DFT results

Task: estimate the SevenNet-0 (machine-learned potential) result for a neutral vacancy on the Pb sublattice (VPb) in galena (PbS) (space group Fm-3m, cubic) (32-atom cell, S-rich).
Answer: formation energy E_f 0.45 eV

Task: estimate the PBEsol result for neutral antisite Hf on the Ti sublattice (HfTi) in Hf3TiC4 (space group C2/m, monoclinic) (32-atom cell, from the pure elements).
Answer: formation energy E_f -0.34 eV

Task: estimate the rSCAN result for a neutral vacancy on the Ni sublattice (VNi) in Ni3RuSi8 (space group Pm-3m, cubic) (24-atom cell, from the pure elements) (remark: doubtful: it includes the strain energy of another functional's geometry).
Answer: formation energy E_f 2.41 eV

Q: What does PBE give for a neutral S vacancy in BaS2 (space group C2/c) (24-atom cell, S-rich)?
A: The formation energy E_f is 0.77 eV.

Task: estimate the PBE result for a neutral O interstitial (O_i) in NbP (space group P-6m2, hexagonal) (36-atom cell, Nb-rich) (remark: doubtful: it includes the strain energy of another functional's geometry).
Answer: formation energy E_f -1.24 eV

Q: What does PET-OMat-S (machine-learned potential) give for a neutral vacancy on the Zr sublattice (VZr) (6-fold site) in Zr3N4 (space group I4_1/amd, tetragonal) (28-atom cell, N-rich)?
A: The formation energy E_f is 6.95 eV.

Task: estimate the LDA result for neutral antisite Sn on the Zr sublattice (SnZr) in ZrSnSe4 (space group P-3m1, trigonal) (24-atom cell, from the pure elements) (remark: doubtful: it includes the strain energy of another functional's geometry).
Answer: formation energy E_f 3.58 eV

Task: estimate the optB88-vdW result for neutral antisite Mo on the W sublattice (MoW) in WMo3S7Se (space group P3m1, trigonal) (48-atom cell, from the pure elements) (remark: doubtful: it includes the strain energy of another functional's geometry).
Answer: formation energy E_f -0.10 eV

Task: estimate the MACE-MPA-0 (machine-learned potential) result for a neutral Li interstitial (Li_i) in BN (space group Fmm2, orthorhombic) (24-atom cell, N-rich) (remark: doubtful: it includes the strain energy of another functional's geometry).
Answer: formation energy E_f 0.61 eV

Task: estimate the rev-vdW-DF2 result for a neutral B vacancy (site 2 of 2) in BP (space group P-6m2) (36-atom cell, P-rich).
Answer: formation energy E_f 3.83 eV

Q: What does vdW-DF-C09 give for a neutral vacancy on the Se sublattice (VSe) (site 5 of 7) in Mo4Se7Te (space group P3m1, trigonal) (36-atom cell, from the pure elements) (remark: doubtful: it includes the strain energy of another functional's geometry)?
A: The formation energy E_f is 3.13 eV.

Task: estimate the PET-OMat-S+D3(BJ) (machine-learned potential) result for a neutral vacancy on the Mo sublattice (VMo) (site 1 of 3) in WMo3S8 (space group Pmm2, orthorhombic) (24-atom cell, from the pure elements).
Answer: formation energy E_f 6.67 eV

Q: What does SevenNet-l3i5 (machine-learned potential) give for neutral interstitial Lu (Lu_i) in LaY2LuO6 (space group P3m1, trigonal) (30-atom cell, from the pure elements)?
A: The formation energy E_f is 3.31 eV.

Task: estimate the LDA result for a neutral vacancy on the Li sublattice (VLi) (next to 4 Au and 4 Li) in Li3Au (space group Fm-3m, cubic) (32-atom cell, Au-rich) (remark: doubtful: it includes the strain energy of another functional's geometry).
Answer: formation energy E_f 0.28 eV

Q: What does PBE give for neutral interstitial O (O_i) in rutile-type ZrO2 (24-atom cell, Zr-rich)?
A: The formation energy E_f is 6.45 eV.

Task: estimate the SevenNet-l3i5 (machine-learned potential) result for a neutral Nb vacancy in NbMoS2Se2 (space group P-6m2) (24-atom cell, from the pure elements) (remark: doubtful: it includes the strain energy of another functional's geometry).
Answer: formation energy E_f 5.17 eV

Q: What does LDA give for a neutral O interstitial (O_i) in W2S3Se (space group P3m1, trigonal) (24-atom cell, from the pure elements) (remark: doubtful: it includes the strain energy of another functional's geometry)?
A: The formation energy E_f is -0.11 eV.

Q: What does PET-OMat-S+D3(BJ) (machine-learned potential) give for a neutral vacancy on the Te sublattice (VTe) (site 4 of 4) in Bi3Te2Se (space group P3m1, trigonal) (36-atom cell, from the pure elements)?
A: The formation energy E_f is 1.88 eV.

Q: What does r2SCAN give for a neutral Zn-on-Pb antisite in ZnPb (space group Pm-3m) (32-atom cell, Pb-rich) (remark: doubtful: it includes the strain energy of another functional's geometry)?
A: The formation energy E_f is -0.84 eV.

Q: What does PBEsol give for neutral interstitial Co (Co_i) in YCoGa5 (space group P4/mmm, tetragonal) (28-atom cell, from the pure elements) (remark: doubtful: it includes the strain energy of another functional's geometry)?
A: The formation energy E_f is 0.38 eV.

Q: What does r2SCAN give for neutral antisite Mo on the W sublattice (MoW) (site 2 of 2) in W2MoN3 (space group Amm2, orthorhombic) (30-atom cell, from the pure elements)?
A: The formation energy E_f is -0.62 eV.

Task: estimate the PET-OMat-S (machine-learned potential) result for neutral antisite Mo on the Ti sublattice (MoTi) in TiMo3N4 (space group P6_3/mmc, hexagonal) (32-atom cell, from the pure elements).
Answer: formation energy E_f 2.03 eV

Task: estimate the PBE result for a neutral vacancy on the Bi sublattice (VBi) in BiCu (space group P6_3/mmc, hexagonal) (32-atom cell, Bi-rich) (remark: doubtful).
Answer: formation energy E_f 1.01 eV

Q: What does PBE give for neutral antisite Se on the As sublattice (SeAs) in LiAsSe2 (space group C2/m, monoclinic) (32-atom cell, from the pure elements) (remark: doubtful: it includes the strain energy of another functional's geometry)?
A: The formation energy E_f is 0.77 eV.